We ran r2SCAN+rVV10 on CuPd (110)/IrO2 (101) (rutile structure) and found that its work of separation (WoS) is 2.20 J/m2, its work of adhesion Wad (at most 2γ_metal) is 2.20 J/m2, its contact angle (CA) is 83 ° and its separation between the metal and substrate slabs is 1.66 Å. We ran r2SCAN+rVV10 on the hexagonal NiSb (10-11)/tetragonal AlGaAs2 (001) [zincblende (100)] interface (remark: this method failed a lab check: work of separation) and found that its work of interfacial separation is 1.48 J/m2. When Ru (0001)/MgCO3 (10−14) (calcite structure) is calculated with r2SCAN+rVV10 (remark: this method failed a lab check: a work of adhesion's change between two substrates), the work of separation (WoS) is 0.67 J/m2, the work of adhesion Wad (at most 2γ_metal) is 0.67 J/m2 and the contact angle (CA) is 142 °. We ran r2SCAN+rVV10 on the monoclinic Nb2Se (100)/monoclinic GdNbO4 (110) interface (remark: this method failed a lab check: work of separation) and found that its work of interfacial separation is 1.11 J/m2. We ran r2SCAN+rVV10 on the tetragonal MnGa (110)/cubic BeS (110) interface (remark: this method failed a lab check: work of separation) and found that its work of interfacial separation is 0.52 J/m2. We ran r2SCAN+rVV10 on the cubic HfRu (110)/tetragonal BaO2 (001) interface (remark: this method failed a lab check: work of separation) and found that its work of interfacial separation is 4.94 J/m2. When the cubic MgO (100)/cubic GaAs (110) interface is calculated with r2SCAN+rVV10, the work of interfacial separation is 0.30 J/m2, the shortest film–substrate distance is 3.05 Å and the interface dipole is -0.10 eV. We ran r2SCAN+rVV10 on the tetragonal MoSi2 (101)/hexagonal LaSeF (10-10) interface (remark: this method failed a lab check: work of separation) and found that its work of interfacial separation is 0.44 J/m2. When the tetragonal In (101)/cubic RbGeI3 (110) interface is calculated with r2SCAN+rVV10 (remark: this method failed a lab check: work of separation), the work of interfacial separation is 0.25 J/m2. We ran r2SCAN+rVV10 on the trigonal BaMg2P2 (0001)/rhombohedral Ga2O3 (0001) interface and found that its work of interfacial separation is 1.94 J/m2, its shortest film–substrate distance is 1.99 Å and its interface dipole is -0.40 eV. We ran r2SCAN+rVV10 on Pnma CaSnO3(100) on R-3m RbSmO2(10-14) and found that its work of interfacial separation is 1.16 J/m2, its shortest film–substrate distance is 2.02 Å and its interface dipole is 2.64 eV. We ran r2SCAN+rVV10 on P42/mmc PtS(110) on Fd-3m CoCr2O4(111) and found that its work of interfacial separation is 1.50 J/m2, its shortest film–substrate distance is 2.08 Å and its interface dipole is 0.43 eV.